Simulation summary

With r2SCAN, we obtain for Y₄C₅ in Pbam, No. 55 a reflectance at 450 nm of 30 %, a reflectance at 550 nm of 30 %, a reflectance at 633 nm of 32 % and a reflectance at 650 nm of 34 %.

Calculations on ScPt₂Cu in Pmmm, No. 47 with r2SCAN yield an interband part of Im ε(ω) at a photon energy of 3 eV of 14 and an interband part of Im ε(ω) at a photon energy of 5 eV of 11.

With r2SCAN, we obtain for Na2Pd(SeO4)2 in P-1 a valence-band separation E_v1 − E_v2 of 0.06 eV.

With r²SCAN+SOC, we obtain for Sr2NiHfO6 in Fm-3m a split-off energy Δ_so of 0.019 eV, a spin-splitting energy ΔE (VB) of 0.00 meV, a valence-band linear Rashba/Dresselhaus spin-splitting coefficient of 0.00 eV Å, a SOC-induced conduction-band spin splitting of 0.00 meV and a linear spin-splitting coefficient of the conduction band of 0.00 eV Å.

With r²SCAN+rVV10, we obtain for Tl3Ba2NpS6 in C2/m a magnetic moment of 0.00 Bohr magnetons per atom.

Calculations on Ca2CoGa3 in P63/mmc with r²SCAN+SOC yield an orbital moment per Co atom (M ∥ c) of 0.091 Bohr magnetons and an orbital magnetic moment of cobalt with spins along [120] of 0.083 Bohr magnetons.

Calculations on Fe2IrPt8 in C2/m with r2SCAN yield a volume per atom of 14.8 A^3/atom.

Calculations on MnSn₂SbO₈ in Cmmm, No. 65 with r²SCAN+U yield a Bader volume averaged over Mn sites of 8.1 Å3, a Bader volume averaged over Sn sites of 9.8 Å3, a Bader volume averaged over Sb sites of 8.9 Å3 and a Bader volume averaged over O sites of 12.7 Å3.